Calculated properties

monoclinic Sn<sub>2</sub>Cu<sub>2</sub>Au<sub>3</sub>Ag in Pm, ε<sub>biax</sub> = +1.5% in the (001) plane | DFT-PBE | mean density of states in a window of roughly ±0.2 eV centred on E<sub>F</sub>: 0.318 states/eV per atom | energy relative to the unstrained structure: 2.174 meV/atom | mean in-plane stress (negative in compression): 1.240 GPa
trigonal SnMoS<sub>3</sub>Se in P3m1, in the unit cell of VSnS<sub>3</sub>Se | PBE+D3(BJ) (remark: doubtful) | mean density of states in a window of roughly ±0.2 eV centred on E<sub>F</sub>: 0.183 states/eV per atom
rhombohedral SbWAs<sub>3</sub> in R-3c | DFT (LDA) | mean density of states in a window of roughly ±0.2 eV centred on E<sub>F</sub>: 0.490 states/eV per atom
NiSi2 in Fm-3m | DFT-PBE | mean density of states in a window of roughly ±0.2 eV centred on E<sub>F</sub>: 0.295 states/eV per atom | average Fermi velocity: 6.619 10⁵ m/s
NiCuIn in P3m1 | DFT (LDA) | mean density of states in a window of roughly ±0.2 eV centred on E<sub>F</sub>: 0.509 states/eV per atom
ZrWS4 in P-6m2 | DFT (LDA) (remark: doubtful) | mean density of states in a window of roughly ±0.2 eV centred on E<sub>F</sub>: 0.196 states/eV per atom
orthorhombic MoMgO<sub>3</sub> in Cmcm | DFT-PBEsol | mean density of states in a window of roughly ±0.2 eV centred on E<sub>F</sub>: 0.593 states/eV per atom
HfTiVN3 in I4mm, +2.4% biaxial strain in the (001) plane | DFT-PBE | mean density of states in a window of roughly ±0.2 eV centred on E<sub>F</sub>: 0.587 states/eV per atom